## Li3PSe4 [I-42m]
HSE06 results
calculated electronic band gap: 2.98 eV

## cubic MgYCu2 [Fm-3m, no. 225]
TM results
mean atomic volume: 17.7 Å^3/atom